Within r²SCAN, Ti2Cr3Co (R-3m) is found to have a mean Bader effective charge Q_B of Ti of 1.27 e, a mean Bader effective charge Q_B of Cr of -0.41 e and a mean Bader effective charge Q_B of Co of -1.30 e.
Within r²SCAN, Li3Ru2O6 (C2/m) is found to have a mean Bader effective charge Q_B of Li of 0.91 e, a mean Bader effective charge Q_B of Ru of 1.87 e and a mean Bader effective charge Q_B of O of -1.07 e.
CaRu4Si2 (Cmmm) was studied in r²SCAN, where its mean Bader effective charge Q_B of Ca equals 1.39 e, its mean Bader effective charge Q_B of Ru equals -0.30 e and its mean Bader effective charge Q_B of Si equals -0.09 e.
Ca2Pd3CuGe4 (P-4m2) was studied in r²SCAN, where its mean Bader effective charge Q_B of Ca equals 1.44 e, its mean Bader effective charge Q_B of Pd equals -0.81 e, its mean Bader effective charge Q_B of Cu equals -0.13 e and its mean Bader effective charge Q_B of Ge equals -0.08 e.